Computed values

The reaction NH3(g) → NH2* + H* (dissociative adsorption; NH2 goes to the Si adatom and H to the Si rest atom) at an adatom and the nearest rest atom (bare Si and bare Si) on clean Si(111)-2×2 with adatoms (cell area 1.54 nm²) was studied in rev-vdW-DF2//r²SCAN+rVV10 (remark: not checked against measurements; the surface has already gained unpaired spins), where its adsorption energy before reaction (negative if bound) equals -0.77 eV.